First-principles data

We ran r2SCAN+rVV10//rev-vdW-DF2 on the elementary step H$_2$O* → OH* + H* over Ru(0001) in the presence of 1.3 adsorbed PhEt molecules per nm² (1.59 nm² cell, PhEt: ethylbenzene) (remark: the same calculation in rev-vdW-DF2 missed its lab check on clean surfaces' barriers; any barrier to entering the layer is left out) and found that its energy of the transition state relative to the gas-phase reactant is -0.04 eV.
When the ligand transfer F* + NbCl5 → Cl* + NbFCl4, which hands Cl to a top Ga atom (originally bonded to 3 F and 2 O) on fluorinated β-Ga2O3(010), with 11.6 F per nm² (1.37 nm² cell) is calculated with r2SCAN+rVV10 (remark: this method missed its lab check on barriers; a higher saddle may lie on the way; a lower path may exist; the surface is metastable, as it has a lower form), the activation barrier (from the adsorbed state) is 0.49 eV, the transition-state energy (relative to the separated reactants) is -1.51 eV and the reverse barrier (from the adsorbed products) is 0.07 eV.